* layered LiCoO2: DFT (r2SCAN) calculated electronic band gap 1.89 eV
* SrCa$_{8}$N$_{6}$ (No. 12): DFT (r2SCAN) heat of formation -0.89 eV atom⁻¹
* Pt4Cu2ZnAl (P4/mmm), (112) surface: DFT (r2SCAN) (remark: on (112), with the saddle 0.26 eV below the gas) r2SCAN H$_{2}$O(g) dissociative chemisorption barrier 0.00 eV
* Nb2Mo2O11 (P21/c), interstitial Na: DFT (r2SCAN) (remark: may include the filling of a band) single-atom sodium binding energy in the host 2.48 eV, intercalation voltage for one added Na atom 2.48 V
* Cu$_{3}$ScS$_{3}$ (No. 148): hybrid DFT (HSE06) calculated electronic band gap 1.95 eV; vs measured: Cu3ScS3 (trigonal, P-3): band gap = 1.86 eV (thermal gap from conductivity)
* Hf$_{3}$ZrC$_{4}$ (No. 65): DFT (r2SCAN) density ρ 11.09 g/cm^3, energy above the lowest-energy combination of other phases 3 meV per atom, cohesive energy 7.97 eV atom⁻¹, total DOS at the Fermi energy 0.11 per eV per atom
* NiPtSi$_{2}$(011) surface (No. 11), slab: large: DFT (r2SCAN) DFT-r2SCAN H$_{2}$O adsorption energy -0.66 eV, DFT-r2SCAN NH$_{3}$ adsorption energy -1.25 eV, adsorption energy of H$_{2}$O relative to that of NH$_{3}$ at the r²SCAN level 0.59 eV
* Y2AlRh2F15 (R-3c): DFT (r2SCAN) heat of formation -3.24 eV atom⁻¹